SrPrMgRuO6 in Pc / r²SCAN+rVV10 / formation energy: -2.7 eV/atom
HgSbP in C2 / r²SCAN+rVV10 / formation energy: 0.1 eV/atom
Ca₂Cu₆P₅ in I4/mmm / r2SCAN / ρ_calc: 5.26 g/cm^3 / E_compound − E_competing phases: 1 meV atom⁻¹ / E_coh: 3.97 eV/atom / density of states at the Fermi energy: 0.17 per eV per atom
BaSiP₂(10-1) surface in C2/c / r2SCAN / surface energy σ: 0.7 J/m2
Fe9Ga7O24 in P1 / r2SCAN / computed band-gap energy: 1.4 eV
Cu2B2SeS3 in C2, (210) surface / r2SCAN / surface energy σ: 0.4 J/m2
FeNi4 in P4/mmm / r2SCAN / formation energy: -0.1 eV/atom
Fe₄Ti₂O₉ in Cc / r2SCAN / cell volume per atom: 10 Å^3/atom
SrNi₄O₈ in R-3m / HSE06 / computed smallest direct gap: 1.71 eV / ρ_calc: 4.54 g/cm^3 / E_compound − E_competing phases: 99 meV atom⁻¹
CaTi₃Bi₄ in Fmmm / r2SCAN / ρ_calc: 8.68 g/cm^3 / E_compound − E_competing phases: -51 meV atom⁻¹ / E_coh: 3.61 eV/atom / density of states at the Fermi energy: 0.34 per eV per atom
HfZrNi₄B₄ in P4/mmm, nonmagnetic calculation / r2SCAN / shear modulus μ: 156 GPa / Young's modulus E: 387 GPa
AgMg2GaS4 in I-42m, (102) surface / r2SCAN / E_vac − E_VBM: 5.9 eV
wurtzite-derived Mg₂SbN₃ / the RPA on the volume (on r²SCAN's orbitals) / RPA equilibrium volume: 13.46 Å^3/atom
NiCrTiS₄ in Imma / r2SCAN / net magnetic moment μ: 0.3 μB/atom
MgAlO(PO₄) in P2₁/c / r²SCAN+rVV10 / net magnetic moment μ: 0.0 μB/atom
Ag₅Hg₄P₈Cl₅ in C2/m / HSE06 / computed smallest direct gap: 2.25 eV / computed band gap including spin-orbit coupling: 1.96 eV
K₄BeAs₂ in R-3m / r²SCAN+rVV10 / ρ_calc: 2.22 g/cm^3 / E_compound − E_competing phases: -48 meV atom⁻¹ / E_coh: 2.51 eV/atom
Ca2CdN in Cmcm / r2SCAN / net magnetic moment μ: 0.0 μB/atom
Bi₃InSe₆ in Pm / r²SCAN+rVV10 / ρ_calc: 7.17 g/cm^3 / E_compound − E_competing phases: 8 meV atom⁻¹ / E_coh: 3.14 eV/atom
K₂NaAlO₃ in C2/m / r2SCAN / formation energy: -2.2 eV/atom
β-As₂Te₃ in R-3m / vdW-DF-cx / net magnetic moment μ: 0.0 μB/atom
MnPd in P4/mmm / revTPSS / net magnetic moment μ: 0.0 μB/atom
anti-Ruddlesden-Popper Sr4P2O in I4/mmm / derived from diffusion Monte Carlo on cohesion (with LDA's fixed nodes) and from the RPA on formation and cohesion (on r²SCAN's orbitals) / RPA underestimate of E_coh: 0.08 eV/atom
TbPtGe₂(001) surface in Immm / r2SCAN / E_vac − EF: 2.8 eV
AgIr(SO₄)₂ in C2/m / r²SCAN+rVV10 / net magnetic moment μ: 0.0 μB/atom
monazite-type LaAsO₄ in P2₁/c / HSE06 / Young's modulus E from the HSE06 hybrid functional: 121 GPa / shear modulus μ: 46.3 GPa / B0: 103 GPa
La2InGe2 in P4/mbm, (211) surface / r2SCAN / surface energy σ: 0.8 J/m2
K2NHS2O6 in C2/c / diffusion Monte Carlo on cohesion (with LDA's fixed nodes, against r²SCAN) / diffusion Monte Carlo correction to the cohesive energy: -0.04 eV/atom
LaNiIn4 in Cmcm / r2SCAN / computed band-gap energy: 0.0 eV
Hf₂Mn₃Ni in R-3m / r2SCAN / cell volume per atom: 15 Å^3/atom
ScMn₂Ga₅ in I4/mmm / r2SCAN / net magnetic moment μ: 0.0 μB/atom
GaCrTeO₆ in P4₂nm / r²SCAN+U / highest magnetic moment on any atom: 2.43 Bohr magnetons / net magnetization: 0.00 T / energy advantage of parallel spin alignment over the best alternative arrangement: -2 meV per magnetic atom